Task: estimate the AM05 result for CaAgAl4 in F-43m, No. 216 (remark: doubtful).
Answer: near-Fermi-level density of states (DOS, window half-width ≈ 0.2 eV) 0.680 states/eV per atom